hydrogenated amorphous SiCN with 39 atomic percent hydrogen (simulated as Si36N22C28H54), reaction Si-N + HF → Si-F + H-N of one molecule with one Si-N bond, at one 1.79 Å bond picked for a low product, with the attacked Si bonded to 4 N, and the leaving N to 3 Si at angles of 112° and 127° to the bond | rev-vdW-DF2 on r2SCAN+rVV10 geometries (remark: the same calculation in r2SCAN+rVV10 missed its lab check on reaction energies; the glass is a bond-switching model; the molecule splits at another bond first) | product-state energy with the free molecule plus empty glass as the zero of energy (negative = more stable): -1.91 eV
reaction SiC* → C* + Si* on Si-terminated Mo3Si(110) | harmonic transition-state theory on RPBE//rev-vdW-DF2 | log10 of the rate constant of the forward reaction in s⁻¹ at 200 °C: 4.0 | log10 of the rate constant of the forward reaction in s⁻¹ at 300 °C: 5.5 | log10 of the rate constant of the forward reaction in s⁻¹ at 400 °C: 6.6 | log10 k_b (s⁻¹ per site, unit coverages) at 300 °C: 8.8